First-principles data

| Crystal | Symmetry | Case | Method | Calculated energy gap [eV] | observed |
|---|---|---|---|---|---|
| In4 Li5 | - | film, in (0001) orientation,, about 9 Å thick ({111} on the underlying cubic axes), with Zn for the outermost Li | DFT-LDA | 0.0 | - |
| thortveitite-type indium disilicate (110) surface | - | 15.7 Å film | GGA-PBEsol | 2.0 | - |
| CuSnO2 | P4mm | sheet, 1 layer | DFT-LDA | 0.0 | - |
| rutile magnesium fluoride (110) surface | - | 16.4 Å film | PBE0 | 8.9 | bulk MgF2 (P42/mnm): optical gap 11.8 eV (single crystal, approximate one-photon absorption edge) |